compound & symmetry & case & functional & remark & surface energy [J/m²] & experimental value \\
\hline
orthorhombic MgSiN2 & Pna21 & (010) surface, 6.5 Å film & optB88-vdW & doubtful: it includes the strain energy of another functional's geometry & 2.2 & - \\
Hf2CO & R-3m & (10-10) surface, 3.7 Å film & MACE-MPA-0 (machine-learned potential) & - & 2.3 & - \\
FeB-type titanium monosilicide(100) & Pnma, no. 62 & 16.3-Å-thick slab & rev-vdW-DF2 & doubtful: it includes the strain energy of another functional's geometry & 2.6 & - \\
V & Im-3m & (110) surface, 12.6 Å film & PBE & doubtful: it includes the strain energy of another functional's geometry & 2.5 & V (bcc, Im-3m): mean surface energy 2.5 J/m² \\
perovskite barium zirconium sulfide(100) & - & 10.8-Å-thick slab & PBE & - & 0.5 & - \\
Ru₂HfSrGe₂(100) & Pmn2₁, no. 31 & 4.4-Å-thick slab & PBE & - & 1.0 & - \\
CdHgSeTe & P3m1 & (11-20) surface, 8.9 Å film & PBE & doubtful: it includes the strain energy of another functional's geometry & 0.2 & - \\
Pb3C2Ge & P3m1 & (11-20) surface, 3.9 Å film & WC & doubtful: it includes the strain energy of another functional's geometry & 0.4 & - \\